r2SCAN + T-matrix gives K on Si's site in 3C-SiC (F-43m) (charge +1, 2 unpaired electrons) (remark: not checked against measurements; the defect's scattering is probably a little low; a charged defect's resonance can depend on the cell's size; leaves out scattering by the defect's spin or reorientation) a first (lowest) phonon-scattering resonance frequency, from phase shifts, whether sharp or broad of 4.7 THz.
HSE06-D3(BJ)//r2SCAN+rVV10 gives the etch step (*Ge)(*Si)GeCl2 + H(g) → (*Ge)GeHCl2 + *Si• (H• breaking the Ge-Si back bond, from the Ge side; once the site has reacted with 1 Cl2) on Si0.5Ge0.5(100)(2×1) with two Cl per dimer (one on each atom) (at a site with one Ge that starts bonded to Cl at 2.18, Cl at 2.27, Si at 2.44 and Ge at 2.52 Å, whose 2.44 Å bond breaks, 1.22 nm² cell) (remark: includes the strain of a crowded layer; its k-points omit Γ, so the gap may be too wide; one random arrangement of the alloy) a calculated electronic gap of the starting thin slab model, counting surface states of 1.84 eV, a highest occupied orbital energy of the initial slab on the absolute vacuum scale of -6.55 eV, a lowest unoccupied level of the slab relative to the vacuum level before reaction of -4.70 eV, a calculated thin-slab bandgap (transition state, surface states included) of 1.80 eV and a calculated Eg of the thin slab with adsorbed products, surface states included of 1.16 eV.
r2SCAN+rVV10 gives rearranged bare C54-TiSi2(001) carrying 23.0 adsorbed F per nm² (lateral cell area of 1.57 nm²) (remark: a rebuilt layer, which a real surface needn't reach; r2SCAN+rVV10's magnetism here may be an artefact) an initial-state mean Bader charge of the surface titanium atoms that go on to bond 3 added F of 1.24 e, a post-modification mean Bader charge of surface Ti bound to 3 added F of 1.49 e, a ⟨d⟩ before modification (intact back bonds to Si and Ti, surface Ti receiving 3 added F) of 2.623 Å and an average length of intact back bonds to Si and Ti after modification, for surface Ti bonded to 3 added F of 2.610 Å.
LAK on r2SCAN geometries predicts that a Zn atom (neighbours O at 1.94, 2.00, 2.15 and 2.17 Å; H at 1.68 Å; nearest metal In at 2.88 Å; 1.45 Å from the defect) at an O vacancy holding one H (charge +1; as H on metal; the missing O was bonded to 2 In and 2 Zn; nearest metals Zn at 1.5 Å, In at 2.2 Å, In at 2.3 Å, Zn at 2.3 Å and Zn at 3.4 Å) in amorphous In-Ga-Zn-O (In:Ga:Zn = 3:1:1) (remark: such values missed their lab check; a learned potential made the glass) has a nuclear quadrupole coupling constant C_Q of ⁶⁷Zn of -13.0 MHz and an EFG asymmetry parameter η of 0.71.
r2SCAN+rVV10//rev-vdW-DF2 gives the reaction Al(C2H5)2(Cp)* → Al(C2H5)2* + (Cp)* on Al/Ru-terminated RuAl(110) (remark: the same calculation in rev-vdW-DF2 missed its lab check; an adsorbate's ring lies on the surface, and has nearly left its metal; the slab's lower magnetic state isn't used) an activation energy from the adsorbed reactant of 0.29 eV.
ωB97X-D3(BJ) gives the gas-phase oxidative addition NbHCp2 + CH3OH → NbH2(CH3O)Cp2 an entropy of activation at 298 K and 1 bar (singlet pathway, from separated reactants) of -186.3 J/(mol K) and a ΔZPE‡ (singlet, relative to separated reactants) of -1.6 kJ mol⁻¹.
r2SCAN gives an O atom (bonded to 1 Ga and 2 Zn; 3.20 Å from the defect) at interstitial H (charge -1; as a hydroxyl; nearest metals Zn at 2.3 Å, Zn at 2.5 Å, Zn at 2.6 Å, Zn at 2.6 Å and Ga at 2.8 Å) in amorphous GaZnO_x (Ga/Zn = 1/1) (remark: such values missed their lab check; a learned potential made the glass; metals trap two of the electrons) an oxygen-17 quadrupolar coupling C_Q of 4.05 MHz and an EFG asymmetry parameter η of 0.54.
dielectric-dependent r2SCAN hybrid on r2SCAN geometries gives Cr on Ge's site at the perfect screw dislocation in cubic Ge (No. 227) (Burgers vector 1/2⟨110⟩, line along ⟨110⟩, core structure: glide set, reconstructed with a double period, one defect per 16.1 Å of line) (remark: the same calculation in r2SCAN missed its lab check in Si; an electronic state is unsure) a segregation energy to the dislocation for charge state -1, sign chosen so that positive means attraction of 1.23 eV.
r2SCAN predicts that the recoil ejection of F from the surface of initially bare diamond(100), with symmetric dimers (2×1), then modified (added F: 15.8 per nm²) (outermost F atom with 1 F-C bond to the surface, recoil along the outward surface normal, 1.01 nm² cell, 0 K) (remark: this method missed its lab check on differences between elements' cohesive energies) has a single-point removal energy of neutral F with no geometry optimization of 4.73 eV.
HSE06 gives the calcium-hydrogen pair (Ca_{Al}–H_{i}) in sapphire (Al2O3) (charge -1, spin 1/2, about C1 symmetry, nucleus: O with 4 Al at 1.86 to 2.01 Å and 1 H at 2.01 Å, 2.01 Å from the atom with the most spin) (remark: this charge is never the stable one) an atomic p spin population ρp (PAW sphere) of 0.045 electrons.
DD-RSH-CAM predicts that a substitutional lead impurity at the cadmium site (Pb_{Cd}) in zinc-blende CdTe (No. 216) (remark: spin-orbit coupling matters here, and is left out) has an E(+/0) - E_VBM of 0.72 eV and an E_CBM - E(+/0) of 1.24 eV.
LAK on r2SCAN geometries predicts that a Ga atom (bonded to 6 O; to 5 O without the defect; 2.51 Å from the defect) at interstitial H (charge -1; as a hydroxyl; nearest metals Zn at 2.4 Å, Ga at 2.4 Å, Ga at 2.4 Å, Ga at 2.5 Å and Ga at 2.7 Å) in amorphous In-Ga-Zn-O (In:Ga:Zn = 1:4:1) (remark: such values missed their lab check; a learned potential made the glass; metals trap two of the electrons, and in HSE06 such forms are almost never as stable as charge +1; includes a lasting rearrangement of the glass) has a ⁷¹Ga quadrupole coupling constant (C_Q) of -17.8 MHz.
DD-PBE0 on HSE06 geometries gives P on N's site next to P on N's site in wurtzite GaN (P63mc) (charge +1, spin 1/2, about Cs symmetry, nucleus: Ga with 3 N at 1.92 Å and 1 P at 2.29 Å, 2.29 Å from the atom with the most spin, mean of 2 alike) (remark: this charge is never the stable one) an e²qQ/h for ⁶⁹Ga of 25.7 MHz and a spin-up minus spin-down electron count in the atom's Voronoi cell of 0.054 electrons.
PBEsol predicts that the solute Mo on the (111) surface of cubic Ir (No. 225) (fcc-site adsorption of atomic Mo on the terrace, line density 1 per 8.1 Å of step, non-reconstructed (332) vicinal face with close-packed B steps (triangular risers), 12.5 Å terrace width) has a magnetic moment on the Mo atom of 0.0 Bohr magnetons.
B3LYP-D4/C-PCM with 12 explicit outer waters gives aqueous [Al(C9H6NO)(H2O)4]²⁺ (octahedral, singlet, ligand bound by 1 phenolic O and 1 ring N; ligand, in any protonation state: 8-hydroxyquinolinate) a d_mean(Al–O_phenolic) of 1.866 Å, a mean coordination bond length ⟨Al–N(ring)⟩ of 2.025 Å, a mean Al–O(aqua) distance of 1.914 Å, a number of H-bonds donated by the solute to the outer waters of 8 and a number of H-bonds accepted by the solute from the outer waters of 1.
r2SCAN on HSE06 geometries gives the lanthanum-tantalum pair (La_{Zr}–Ta_{Hf}) in ordered Hf0.5Zr0.5O2 (No. 7) (polar orthorhombic phase, Hf and Zr in alternate (001) planes, charge -1, spin 1/2, about C1 symmetry, nucleus: Hf with 7 O at 2.05 to 2.26 Å, 3.83 Å from the atom with the most spin) a spin-up minus spin-down electron count in the atom's Voronoi cell of 0.004 electrons.